DFT results

Q: What does LC-ωPBE give for a Si₂Ge≡Ge• centre near the SiO$_{2}$/relaxed Si$_{0.5}$Ge$_{0.5}$(001) interface (1.4 Å into the Si0.5Ge0.5 from interface 1, total charge 0, reaction: Ge• + H2 → Ge-H + H) (remark: one path at one site in one model; an end point may not be fully relaxed; the same calculation in HSE06 missed its lab check)?
A: The total-energy change from separated reactants to separated products is 1.29 eV.